First-principles data

Ni4Pt [I4/m], neutral interstitial H, 30-atom cell, Ni-rich / DFT-r2SCAN / defect formation enthalpy ΔHf 0.3 eV
PtCo2Ir [P4/nmm] / DFT-PBEsol / S-wave velocity of the polycrystalline material 2.778 km s⁻¹ / ΘD (elastic) 396.6 K
ordered Mg2Sn0.5Si0.5O4 [C2/m], neutral Si interstitial, 28-atom cell, from the pure elements / SCAN+rVV10 (remark: doubtful: it includes the strain energy of another functional's geometry) / defect formation enthalpy ΔHf 4.3 eV
MgBa2As2 (100) surface [Cmc2_1], 9.1 Å film / DFT-HSE06 / specific surface energy 0.8 J/m²